Computed values

compound & symmetry & method & calculated direct QP gap (G₀W₀+SOC) [eV] & calculated difference between the direct and fundamental band gaps (G0W0+SOC) [eV] \\
\hline
monoclinic RbPbAsO$_{4}$ & P2$_{1}$/m & G0W0@r²SCAN (with r²SCAN's spin-orbit coupling added) & 5.19 & 0.03 \\
monoclinic RuAsTe & P2$_{1}$/c & G0W0@r²SCAN (with r²SCAN's spin-orbit coupling added) & 1.57 & 0.26 \\
orthorhombic Na$_{3}$Cd$_{2}$Cl$_{7}$ & Cmc2$_{1}$ & G0W0@r²SCAN (with r²SCAN's spin-orbit coupling added) & 5.83 & 0.00 \\
orthorhombic ZnBeO$_{2}$ & Pna2$_{1}$ & G0W0@r²SCAN (with r²SCAN's spin-orbit coupling added) & 5.70 & 0.00 \\
cubic Hg$_{3}$BeSe$_{4}$ & P$\bar{4}$3m & G0W0@r²SCAN (with r²SCAN's spin-orbit coupling added) & 0.76 & 0.00 \\
monoclinic Lu$_{4}$Al$_{2}$O$_{9}$ & P2$_{1}$/c & G0W0@r²SCAN (with r²SCAN's spin-orbit coupling added) & 6.39 & 0.04 \\
fergusonite LuNbO4 & C2/c & G0W0@r²SCAN (with r²SCAN's spin-orbit coupling added) & 5.91 & 0.12 \\
tetragonal Ag$_{2}$GaBS$_{4}$ & I$\bar{4}$ & G0W0@r²SCAN (with r²SCAN's spin-orbit coupling added) & 3.01 & 0.14 \\